Calculated properties

According to rMGGAC, Ba2AuInO4 (space group P4/mmm) has a conduction-band effective mass of 0.77 mₑ. At the r2SCAN+rVV10 level, tetragonal AcZn2PN4 (space group I-42m) shows a conduction-band effective mass of 0.27 mₑ. According to r²SCAN, monoclinic Sr4ZnCuO6 (space group C2/m) (remark: doubtful) has a conduction-band effective mass of 2.41 mₑ. According to GGA-PBEsol, Ba4SrO5 (space group I4/m) (remark: doubtful) has a conduction-band effective mass of 0.51 mₑ. According to r²SCAN, rhombohedral MgHgZn2S4 (space group R3m) has a conduction-band effective mass of 0.18 mₑ. According to r²SCAN, CsNaAuBi (space group Ama2) (remark: doubtful) has a conduction-band effective mass of 0.27 mₑ. According to revTPSS, Ga2Al4Sb3As3 (space group Pmm2) has a conduction-band effective mass of 0.15 mₑ. At the GGA-PBEsol level, tetragonal Sr3PbTe4 (space group P4/mmm) shows a conduction-band effective mass of 0.16 mₑ.